Simulation summary

a-Ta2O5 with 4.7 OH/nm², reaction O-AlEt2* + H2O → O-AlEt(OH)* + C2H6 (co-reactant's ligand exchange; following O-H* + AlEt3 → O-AlEt2* + C2H6; the grafted Al is bonded to one O and one OH of the surface), surface cell area 1.27 nm² by transition-state theory on HSE06-D3(BJ)//r2SCAN+rVV10 (remark: r2SCAN+rVV10 missed its lab check on barriers; a lower path may exist; one patch of a glass that a learned potential made) → log10 of the rate constant in s⁻¹ from the adsorbed state at 300 °C 4.5, log10 of the rate constant in s⁻¹ from the adsorbed state at 400 °C 5.7